Crystal; Space group; Case; Functional; Remark; Result
ZrO2:Si (Pca2₁, Si on 6.25% of cation sites); -; (001) film at -2% biaxial strain, one quasi-random Zr30Si2O64 cell, single domain, axis 1 the long one and 3 along the polarization as counted from fluorite; r²SCAN+rVV10; "not checked against measurements; functionals disagree widely"; piezoelectric coefficient e33 -1.16 C/m²
indium gallium oxide (amorphous, 1 In per 1 Ga); -; "O atom (neighbours Ga at 1.82 Å (which has 4 O), In at 2.13 Å (5 O), In at 2.34 Å (6 O); 3.25 Å from the defect) at an O vacancy holding two H (charge 0; as two H on metals; the missing O was bonded to 2 In and 1 Ga; nearest metals Ga at 1.9 Å, In at 2.1 Å, In at 2.2 Å, Ga at 3.6 Å and In at 3.7 Å)"; r2SCAN; "not checked against measurements; a learned potential made the glass; with the core hole its sign may differ"; "O 1s BE shift (initial state only) vs. mean O BE of the defect-free film -0.20 eV; initial-state O 1s core-level binding energy shift relative to the same atom in the defect-free structure 0.43 eV"
vapor-phase conversion of MoCl4 and Al(CH3)3 into Mo(CH3)Cl3 and Al(CH3)2Cl by exchange of ligands; -; -; PW6B95-D3(BJ) on a saddle from the learned potential OrbMol-v2; "not checked against measurements; DFT didn't confirm this saddle"; transition-state electronic energy relative to the separated reactants (triplet path, step 2 of 2) -95.5 kJ/mol
W in place of one Rh atom 3.3 Å below the Si-terminated MnP-type RhSi(011) surface; -; axes b < a < c; RPBE on rescaled rev-vdW-DF2 geometries; the same calculation in rev-vdW-DF2 missed its lab check on pure metals; substitutional formation energy E_form (W supplied by solid tungsten, Rh removed to solid rhodium) 2.39 eV
reaction Ru(CH3C(CH)C(CH2)CH3)* → Ru* + CH3C(CH)C(CH2)CH3* on Ru/Si-terminated CsCl-type RuSi(110); -; -; rev-vdW-DF2; this method puts whole depositions too far uphill; reaction energy E_rxn, non-interacting separate adsorbates 0.93 eV
Ir adatom at a close-packed Mo(110) step; -; -; transition-state theory on r²SCAN+rVV10; "this method missed its lab check on barriers; the slab's magnetism may be an artefact; the prefactor is assumed, and may be tenfold off"; "step-down rate per path via exchange with a step-edge atom at 25 °C 0.00056 s⁻¹; step-down rate per path via exchange with a step-edge atom at 100 °C 0.67 s⁻¹; step-down rate per path via exchange with a step-edge atom at 250 °C 2200 s⁻¹; step-down rate per path via exchange with a step-edge atom at 400 °C 190000 s⁻¹"
an isolated pair of neutral Br and Rh atoms; -; lowest electronic state found, relative to the separate atoms; scalar-relativistic Hartree-Fock; not checked against measurements; "interatomic potential at 0.3 Å 9680.3 eV; interatomic potential at 0.45 Å 3274.8 eV; interatomic potential at 0.5 Å 2328.2 eV; interatomic potential at 0.6 Å 1268.4 eV; interatomic potential at 0.7 Å 753.0 eV; interatomic potential at 0.8 Å 467.3 eV"
gaseous IrMe(CO)2; -; name: dicarbonyl(methyl)iridium; PBE0-D3(BJ)//ωB97X-D3(BJ); not checked against measurements; "first vertical ionization energy 8.69 eV; adiabatic ionisation energy 8.12 eV; vertical EA 1.34 eV; EA (adiabatic) 1.67 eV; vertical detachment energy of the anion 2.01 eV"
gallium zinc oxide (amorphous, 2 Ga per 1 Zn); -; "Ga atom (neighbours O at 1.82, 1.87, 1.92 and 1.96 Å; nearest metal Ga at 3.03 Å; 2.44 Å from the defect) at an O vacancy (charge +2; the missing O was bonded to 3 Ga; nearest metals Ga at 2.0 Å, Ga at 2.2 Å, Ga at 2.4 Å, Zn at 3.1 Å and Ga at 3.1 Å)"; LAK on r²SCAN geometries; "such values missed their lab check; a learned potential made the glass"; "quadrupole interaction constant C_Q of the ⁷¹Ga nucleus 43.7 MHz; asymmetry parameter η of the electric field gradient tensor 0.22"
isolated neutral Sr–Ba diatomic system; -; lowest electronic state found, relative to the separate atoms; scalar-relativistic Hartree-Fock; not checked against measurements; "interatomic potential at 1.4 Å 74.40 eV; interatomic potential at 1.5 Å 54.50 eV; interatomic potential at 1.6 Å 40.43 eV; interatomic potential at 1.8 Å 22.74 eV; interatomic potential at 2 Å 13.05 eV; interatomic potential at 2.2 Å 7.698 eV"
aqueous cleavage of the Si-N bond of SiF3-NHSiH3 (a cluster model of silicon nitride) by NH2OH (by its O); -; 3 further explicit waters, etchant at 1 mol/L, associative path; ωB97M-V/C-PCM//B3LYP-D4; "this method missed its lab check; in ωB97M-V/SMD it lies below a neighboring minimum, so is no barrier from that side"; free energy ΔG at 25 °C of transition state 5 (transfer of hydrogen) relative to the free reactants -10.8 kJ mol⁻¹
stepped silicon (001)-(2×1) surface, rebonded SB edge structure, all other surface sites capped by H; -; reaction SiCl4(g) → SiCl3* + Cl* (dissociative adsorption) at the two atoms of the upper terrace's last dimer (bare Si and bare Si), 4.73 nm² cell; r²SCAN+rVV10; -; "interatomic distance of the newly created Si-Si bond in the reaction product 2.33 Å; Cl-Si bond length of the newly formed bond in the product 2.08 Å"
non-crystalline SiO2 with 4.1 surface OH groups per square nanometer; -; reaction O-H* + acetone → O-(acetone·H)*, 1.45 nm² cell; HSE06-D3(BJ)//r²SCAN+rVV10; "r2SCAN+rVV10 missed its lab check on barriers; one patch of a glass that a learned potential made; the slab has a lower form"; "activation barrier from the adsorbed state 1.61 eV; E_TS − E(separated reactants) 0.40 eV"
Ru_1 on Rh(100); -; -; RPBE; "the same calculation in r2SCAN+rVV10 missed its lab check on metal adatoms; functionals disagree on its spin"; adsorption energy relative to the free atom (negative = bound) -4.716 eV
β-silicon nitride; -; As_{N} center, charge -1, spin 1/2, on the N site with 3 Si at a mean 1.74 Å, about C1 symmetry, nucleus: Si with 4 N at 1.72 to 1.80 Å and 1 Si at 2.44 Å, 2.44 Å from the atom with the most spin; PBEsol on HSE06 geometries; this charge is never the stable one; atomic spin population (Voronoi partitioning) 0.164 electrons
self-trapped-hole peroxide state (q = +2) in a-In-Ga-Zn-O with In:Ga:Zn = 4:2:3; -; on atoms within a few Å of an O site at the top of the valence band, originally bonded to Zn at 1.93 Å, Zn at 2.02 Å, In at 2.06 Å; r2SCAN; "a learned potential made the glass; not checked against measurements, and a related check on crystals missed; one site in one model; the holes would rather be in the valence band"; "(2+/0) CTL below the CBM 1.24 eV; (2+/0) CTL above the VBM -0.07 eV"
orthorhombic Hf0.5Zr0.5O2(100) on amorphous SiO2; -; "Zr atom (bonded to 7 O at 1.97 to 2.67 Å; 2.6 Å from the defect's centre; 1.2 Å into the orthorhombic Hf0.5Zr0.5O2 from the interface) at interstitial H (charge +1; 0.4 Å into the orthorhombic Hf0.5Zr0.5O2 from the interface) in a stack"; PBEsol ΔSCF on HSE06 geometries; "atoms' shifts narrowly missed their lab check; one small model of the interface; the alloy is an ordered stand-in"; "core-level Zr 3d binding-energy shift (relative to the mean line inside the orthorhombic Hf0.5Zr0.5O2 without the defect) 0.56 eV; initial-state part of the Zr 3d shift (relative to the mean line inside the orthorhombic Hf0.5Zr0.5O2 without the defect) 0.41 eV; final-state part of the Zr 3d CLS vs. the mean line in the interior of defect-free o-Hf0.5Zr0.5O2 0.15 eV"
clean Cu(111); -; "MoO2Cl2 adsorbed on a full inhibitor layer of pyridine (bound by pyridine → C5H4N* + ½ H2; 4.7 per nm²), less one molecule per cell,, 1.48 nm² cell"; transition-state theory on rev-vdW-DF2//r²SCAN+rVV10; "not checked against measurements; the inhibitors move aside, over an unknown barrier; with estimated vibrations"; "Arrhenius activation energy of molecular desorption at 400 °C 1.02 eV; log10 of the rate constant for non-dissociative desorption in s⁻¹ at 250 °C 7.6; log10 of the rate constant for non-dissociative desorption in s⁻¹ at 400 °C 9.8; log10 of the rate constant for non-dissociative desorption in s⁻¹ at 550 °C 11.2"
substitutional N on the O site in amorphous In-Zn-O (In:Zn = 2:1); -; charge -1, as a nitride ion, with N bonded to Zn at 1.90 Å, In at 2.11 Å, In at 2.13 Å, In at 2.20 Å; r2SCAN; a learned potential made the glass; "maximum harmonic wavenumber ν̃_max of the defect atoms, host held fixed 610 cm^-1; QTAIM charge of that N atom -1.52 e"
aqueous cleavage of the Si-C bond of Si(CH2SiH3)(OH)2-CH2SiH3 (a cluster model of SiC or SiCO) by water (helped by H2PO4⁻); -; 3 further explicit waters, etchant at 1 mol/L, an alternative to the lowest path found, direct path with no adduct; ωB97M-V/SMD//B3LYP-D4; this method missed its lab check; Gibbs free energy of activation ΔG‡ at 25 °C for the greatest climb from the reactants or any previously reached minimum 162.4 kJ mol⁻¹
Al3Lu; Pm-3m, no. 221; 0.2 at.% excess Lu; RPBE + transition-state theory with r²SCAN vibrations; "the same calculation in r2SCAN missed its lab check on diffusion in compounds; a lower path may exist"; "E_a of the net-transport (non-tracer) diffusivity of Al at 300 °C 1.40 eV; log10 D_Al (cm²/s) at 100 °C, net transport, not tracer -21.5; log10 D_Al (cm²/s) at 300 °C, net transport, not tracer -14.9; log10 D_Al (cm²/s) at 400 °C, net transport, not tracer -13.1"
ZrO2:Ba (Pca2₁, 3.12% cation-site substitution, 1.56% of O sites vacant for charge balance); -; (111) film at +1% biaxial strain, one quasi-random Zr31BaO63 cell; r2SCAN; not checked against measurements; calculated electronic band gap (counting any defect levels) 4.22 eV
the intermediate in the aqueous cleavage of the Ge-Ge bond of GeF3-GeH3 (a cluster model of germanium) by HF; -; "3 further explicit waters, etchant at 1 mol/L, associative path; at this point: adduct"; ωB97M-V/SMD//B3LYP-D4; -; "Wiberg bond index of the Ge–Ge bond to the leaving group 0.90; intrinsic atomic orbital (IAO) charge on the Ge center 1.48 e; charge of the departing Ge atom in the intrinsic atomic orbital basis 0.31 e"
glassy InGaZnO4; -; "Ga atom (neighbours O at 1.91, 1.93, 2.05, 2.07 and 2.13 Å; H at 1.62 Å; nearest metal In at 2.97 Å; 1.62 Å from the defect) at an O vacancy holding one H (charge -1; as H on metal; the missing O was bonded to 3 In and 1 Ga; nearest metals In at 1.6 Å, In at 1.8 Å, In at 2.2 Å, Zn at 3.5 Å and Ga at 3.6 Å)"; LAK on r²SCAN geometries; "such values missed their lab check; a learned potential made the glass; metals trap two of the electrons, and in HSE06 such forms are almost never as stable as charge +1; the sign means little, as η is near 1"; "quadrupole interaction constant C_Q of the ⁷¹Ga nucleus 19.5 MHz; asymmetry parameter η of the electric field gradient tensor 0.98"
adsorbed CCHCH2CCCHCHC on Ir(211); -; -; rev-vdW-DF2; -; "q_Bader(ads) -0.99 e; ΔΦ upon adsorption (1 adsorbate per 1.09 nm²) -0.90 eV; largest harmonic frequency of the adsorbed species 3054 cm^-1"
TiN(001)/P4mm-PbTiO3(001)/TiN(001) capacitor under short-circuit boundary conditions; -; 17 cation planes thick, ending in TiO2, rock-salt TiN strained to fit the film, abrupt single-domain model; RPBE on r²SCAN+rVV10 geometries; "the same calculation in r2SCAN+rVV10 missed its lab check; the electrode is strained by up to 8.1%; sensitive to the k-mesh; carriers spilled into the film in r2SCAN+rVV10, so barriers and fields reflect a pinned band edge, not the interface; includes any change in the interface's bonding"; electron barrier with polarization pointing away from the electrode minus that with it pointing toward the electrode 0.42 eV
the gas-phase reaction ZnH(NEt2) → ZnH(NHEt) + C2H4; -; -; transition-state theory on PBE0-D3(BJ); not checked against measurements; "log10[k∞(200 °C)/s⁻¹] -15.6; log10[k∞(300 °C)/s⁻¹] -10.4; log10[k∞(400 °C)/s⁻¹] -6.8"
electron-attachment-induced fragmentation of vapor-phase IrOBr3 into IrOBr2⁻ and neutral Br; -; -; r²SCAN-D4//ωB97X-D3(BJ); not checked against measurements; thermodynamic threshold energy at 0 K -0.73 eV
electron-attachment-induced fragmentation of vapor-phase MgH2 into MgH⁻ and neutral H; -; -; CCSD(T)//ωB97X-D3(BJ); not checked against measurements; thermodynamic threshold energy at 0 K 2.12 eV
B4C (boron carbide); Cm, no. 8; Mo_{i} center; DD-RSH-CAM; "a lower state may be missing; a charge may not be stable; this method missed its lab check"; minimum stable charge state -3 e
N vacancy near the interface of SiO2 on Si3N4; -; 3.6 Å into the amorphous Si3N4 from interface 2, at a site bonded to 3 Si, Fermi level at the VBM of amorphous Si3N4, against N2 molecules; HSE06; "one site in one model; not converged with the cell's size; not checked against measurements"; defect formation energy in charge state +1 2.26 eV
amorphous phase of In-Ga-Zn-O with 1:3:2 cation stoichiometry; -; "O atom (neighbours Ga at 1.85 Å (which has 4 O), Ga at 1.94 Å (4 O), Ga at 1.98 Å (4 O); 2.43 Å from the defect) at an O vacancy (charge +2; the missing O was bonded to 2 In and 1 Ga; nearest metals Ga at 2.0 Å, Ga at 2.4 Å, In at 2.4 Å, In at 3.0 Å and Ga at 3.0 Å)"; r²SCAN ΔSCF; "not checked against measurements; a learned potential made the glass; includes a lasting rearrangement of the glass; without the cell's charged background, about 0.2 eV higher per unit of positive charge"; E_B(O 1s) − ⟨E_B(O 1s, defect-free film)⟩ 0.90 eV